Calculated properties

CCSD(T)//ωB97X-D3(BJ) predicts that the gas-phase dissociation B(CF3)Cl2 → B(CF3)Cl + Cl (remark: not checked against measurements) has a 0 K bond dissociation energy of 5.21 eV. PBEsol + Boltzmann transport with a constant mean free path gives Ti3Rh2In3 in P-62m (r2SCAN structure) (remark: the same calculation in r2SCAN missed its lab check; a component's sign depends on the scattering that is assumed; so anisotropic that a polycrystal's value can lie far from the mean) an ordinary Hall effect (OHE) coefficient in a weak a-axis magnetic field at 295 K (negative for electrons) of -2.08 ×10⁻¹⁰ m³/C, a normal Hall coefficient at 295 K in a weak magnetic field parallel to c (negative for n-type conduction) of -20.7 ×10⁻¹⁰ m³/C and a 295 K ordinary Hall coeff. (low field, avg. over directions, − for electrons, + for holes) of -8.28 ×10⁻¹⁰ m³/C. HSE06-D3(BJ)//r2SCAN+rVV10 gives the reaction Ni* + 2 Cl* + 2 NMe3(g) → Ni vacancy + NiCl2(NMe3)2(g) at a top Ni atom (originally bonded to 5 Cl) on NiCl2(10-14) (1.44 nm² cell) (remark: not checked against measurements) a ΔE_rxn per atom removed (overall reaction) of 0.74 eV. TASK on r2SCAN geometries predicts that rhombohedral (R3m) InGaZnO4 in which 6.25% of the Ga is replaced by Sn ([Sn] = 7.7×10²⁰ cm⁻³) (crystal with Ga and Zn in separate layers, periodic array of neutral dopants, at the undoped r2SCAN lattice, no spin-orbit coupling) (remark: the same calculation in HSE06 missed its lab check) has a calculated host band gap change from the same number of free electrons alone (jellium countercharge, no dopant atoms) of -0.023 eV, an increase in the optical gap ΔEg,opt (undoped host, equal electron density in jellium) of 0.906 eV, a conductivity effective mass of the undoped host with an equal electron concentration in jellium of 0.399 m₀ and an unscreened free-carrier plasma energy of the undoped crystal with as many electrons and a uniform neutralising background of 1.63 eV. r2SCAN+rVV10//PBE0-D3(BJ) predicts that the gas-phase reaction AlFI2 → AlFI + I (remark: not checked against measurements) has a reaction enthalpy at 298 K of 318.7 kJ mol⁻¹. RPBE//r2SCAN+rVV10 predicts that the etch step (*N)2(*NH)Si(CH3) + H2O(g) → (*N)2Si(CH3)(OH)···*NH2 (H2O adding across the Si-N back bond (to *NH)) on β-Si3N4(0001) slab capped with 6.0 NH2/nm² and 6.0 NH/nm² (1.50 nm² cell) (remark: r2SCAN+rVV10 missed its lab check on barriers) has an E_act (adsorbed reactants → TS) of 2.41 eV, a TS energy relative to isolated reactants of 2.34 eV and a reverse barrier height of 0.46 eV. binary-encounter-Bethe (BEB) theory on Hartree-Fock orbitals with an ωB97M-V threshold gives gaseous BaMe (name: methylbarium) (remark: not checked against measurements; too low, as an outer core shell is left out) a rate coefficient for ionization by electron impact (Maxwell–Boltzmann distribution, k_BT_e = 2 eV) of 9e-15 m³/s, a rate coefficient for ionization by electron impact (Maxwell–Boltzmann distribution, k_BT_e = 3 eV) of 2.5e-14 m³/s, a rate coefficient for ionization by electron impact (Maxwell–Boltzmann distribution, k_BT_e = 5 eV) of 6.6e-14 m³/s and a rate coefficient for ionization by electron impact (Maxwell–Boltzmann distribution, k_BT_e = 10 eV) of 1.6e-13 m³/s. PBEsol at r2SCAN's lattice gives N on O's site next to interstitial H in anatase TiO2 in I41/amd (charge 0, Cs symmetry, local vibrational mode: the 2nd highest of 2, a bend or wag of H across its bond to N) (remark: may lie within the host's longitudinal optical band) a harmonic frequency ω of 859 1/cm. ωB97M-V without VV10//ωB97X-D3(BJ) predicts that gaseous AlH2(hmds) (name: (bis(trimethylsilyl)amido)dihydridoaluminium) has a μ_tot of 0.89 D. r2SCAN on HSE06 geometries predicts that nitrogen-site arsenic in hexagonal gallium mononitride (charge +1, spin 1/2, about C1 symmetry, nucleus: As with 4 Ga at 2.28 to 2.36 Å, part of the defect and with the most spin) (remark: the isotropic part lacks core polarization; in a test radical the isotropic part was over 25% off the all-electron value) has an isotropic part of the ⁷⁵As hyperfine interaction of -3.67 MHz and an axial hyperfine interaction parameter b for ⁷⁵As (where A∥ = a + 2b) of 138 MHz. HSE06-D3(BJ)//r2SCAN+rVV10 predicts that the reaction Ge2H6 → GeH2(GeH3)* + H* on dimerized (100) face of Si0.5Ge0.5 (2×1 reconstruction, every dimer atom singly Cl-terminated) (1.22 nm² cell) (remark: r2SCAN+rVV10 missed its lab check on barriers; one random arrangement of the alloy) has an ETS relative to the separated reactants of 1.31 eV. r2SCAN+rVV10 gives the reaction C6H6N* + H2O → aniline + OH* at a full inhibitor layer of aniline (bound by aniline → C6H6N* + ½ H2; 2.0 per nm²) on clean (0001) facet of Co (1.47 nm² cell) (remark: this method missed its lab check on layers' densities and losses; the reference surface isn't in its lowest form) an adsorbed-product state energy with respect to the isolated reactants of -0.90 eV, a reaction energy to the fully separated products, referenced to the separated reactants of 0.38 eV and a desorption energy of the gaseous by-product of 1.27 eV.